Calculated properties

Task: estimate the HSE06@PBE result for trigonal lithium zirconium nitride (Li2ZrN2) in #164 ((0001) in-plane biaxial strain of -1.6%).
Answer: calculated band gap 2.84 eV

Q: What does PBEsol give for tetragonal AlCuAu2 in #119?
A: The in-plane ρλ product is 10.74 10⁻¹⁶ Ω m², the ρ × λ parallel to the c axis is 16.05 10⁻¹⁶ Ω m² and the Poisson's ratio (Hill) is 0.411.

Q: What does PBEsol give for hcp hafnium in #194?
A: The near-Fermi-level density of states (DOS, window half-width ≈ 0.2 eV) is 0.797 states/eV per atom, the average electron speed at the Fermi level is 3.937 10⁵ m/s, the free-carrier plasma energy averaged over all directions is 4.239 eV, the ω_p (basal plane) is 4.147 eV, the Drude ħω_p (c-axis component) is 4.418 eV and the bulk resistivity × MFP, directional mean is 13.61 10⁻¹⁶ Ω m².

Task: estimate the PBE result for alpha-cesium chloride in #221.
Answer: polycrystalline shear modulus in the Voigt-Reuss-Hill approximation 7.45 GPa, Young's modulus E in the Hill approximation 19.08 GPa, elastic constant C11 32.45 GPa, elastic constant C12 5.45 GPa and elastic constant C44 4.90 GPa
Measurements on it find a shear modulus of 9.91 GPa (CsCl type, 293 K, Hill average from single-crystal constants, ultrasonic pulse), a Young's modulus of 25 GPa, a C11 of 36.64 GPa (CsCl type, single crystal, 298 K, adiabatic), a C12 of 8.82 GPa (CsCl type, single crystal, 298 K) and a C44 of 8.2 GPa (CsCl structure, 298 K, adiabatic).